{"compound": "ordered Sn0.5Ge0.5BiSbS4", "space_group": "R3m", "method": "rVV10", "remark": "doubtful: the cell and its end members may not have kept one structure", "energy of mixing from SnBiSbS4 and GeBiSbS4 in the R3m structure [meV/atom]": 1.265}